DFT results

r2SCAN meta-GGA predicts that Ni4B in R-3m has a volume of 10.0 Å³/atom.

DFT (PBEsol) gives Rh₃Nb₂ in I4/mmm a density of 10.68 g/cm³, a mean distance to the nearest neighbour of 2.648 Å, a lattice constant a of 3.284 Å, a lattice constant c of 14.26 Å and a mean distance from the Nb site to its 14 nearest neighbours of 2.909 Å.

HSE06 hybrid DFT gives Sn₇Au₂Ca in I4/mmm a formation energy of -0.11 eV/atom.

r2SCAN-L gives Ir₂CoMoZr₂Si₃ in Amm2 (on the lattice of Ti2MoCoIr2Si3) a density of states within about 0.2 eV of the Fermi level of 0.635 states/eV per atom.

DFT-LDA gives PtNi4 in I4/m (+1.6% biaxial strain in the (001) plane) a calculated band gap of 0.00 eV.

HSE06 hybrid DFT predicts that AlCu₂BS₄ in Aem2 has a density of 3.700 g/cm³, a mean distance to the nearest neighbour of 2.051 Å, a lattice constant a of 7.296 Å, a lattice constant b of 7.300 Å and a lattice constant c of 9.880 Å.

HSE06 hybrid DFT gives Ge₃Si₂C in P3m1 (at 8 GPa) a calculated band gap of 0.00 eV.

DFT (PBEsol) gives SrLaO₂Br in I4mm an elastic constant C33 of 47.70 GPa, an elastic constant C44 of 0.51 GPa and a Poisson's ratio (Hill average) of 0.363.